First-principles data

With vdW-DF2, we obtain for B2H6 on unpassivated, bare Co(0001) (coverage 1.19 per nm², reacted: split into B2H5 (on Co) and H (on Co), 2 B-H bonds opened) a closest bonding distance of adsorbate B to surface Co of 2.18 Å.